DFT results

Si₃Ge₂Sn in P3m1, V_Ge⁰ center (site 1 of 2), 24-atom cell by PBE (remark: doubtful) → net spin magnetisation per cell 0.443 Bohr magnetons, largest local spin magnetic moment μ_spin 0.076 Bohr magnetons
wurtzite InN in P63mc, C substituting for N, 12.5% C by revPBE+D3(BJ) (remark: doubtful) → net spin magnetisation per cell 0.264 Bohr magnetons, largest local spin magnetic moment μ_spin 0.121 Bohr magnetons
Al₃PSb₂ in Imm2, Si_Al center (next to 2 P and 2 Sb), 6.67% Si by PW91 (remark: doubtful) → net spin magnetisation per cell 0.250 Bohr magnetons, largest local spin magnetic moment μ_spin 0.049 Bohr magnetons
MgZnAl4O8 in I-4m2, Pb substituting for Al, 1 in 8 by PBE (remark: doubtful) → net spin magnetisation per cell 0.240 Bohr magnetons, largest local spin magnetic moment μ_spin 0.063 Bohr magnetons